Calculated properties

crystal	symmetry	functional	result
Fe2Sb3As	Pm	r2SCAN	states at the Fermi level 0.29 per eV per atom
Sr2Ir3AuGa4	P-4m2	r2SCAN	mean Bader charge (Sr) 1.42 e; mean Bader charge (Ir) -1.28 e; mean Bader charge (Au) -0.77 e; mean Bader charge (Ga) 0.44 e
PbFe2(P2O7)2	P-1	r2SCAN+U	elastic constant (C45) 13.1 GPa; elastic constant (C46) 4.9 GPa; elastic constant (C56) 8.1 GPa
K2LiSrCl5	Cmc21	r2SCAN+rVV10	distance to the next valence band 0.00 eV
LaAgMo2O8	P-3m1	r2SCAN shifted to the HSE06 gap	onset of direct absorption at 1 per μm 4.75 eV; computed onset above band gap 0.00 eV; onset of direct absorption at 10 per μm 4.77 eV; direct absorption at 589 nm 0.00 per μm; efficiency of an ideal solar cell 0.5 μm thick by direct absorption 0.0 %
La2MnPt4Ge3	P-4m2	r2SCAN	nearest neighbours (Pt–Ge) 2.47 Å; nearest neighbours (Mn–Pt) 2.55 Å; nearest neighbours (La–Ge) 3.33 Å
Ta2PdGa3	P63/mmc	r2SCAN	colour CIELAB (L*) 76; colour CIELAB (a*) 0.00; colour CIELAB (b*) -2; colour CIELAB (C*) 2
C10H18N2O7Zn	P-1	r2SCAN+rVV10	volume 8.7 Å³ per atom
CaRh4Ge6	I-42m	r2SCAN	permittivity at 633 nm (ε1) 16; permittivity at 633 nm (ε2) 19
ScHf2Zr3N6	C2/m	r2SCAN	elastic constant (C46) 35.9 GPa
HfZrPdAu	P4mm	r2SCAN	volume 19.0 Å³ per atom
BaRhSn2	Cmcm	r2SCAN	absorption of a small sphere in water (400 to 700 nm) 19 μm²/μm³; absorption of a small sphere in water (700 to 1350 nm) 9.8 μm²/μm³